First-principles data

rev-vdW-DF2 run on Al(dmap)(CH3)2 adsorbed on Cu(111), dmap: 1-dimethylamino-2-propoxide finished: intramolecular C–N bond length of the adsorbed species = 1.48 Å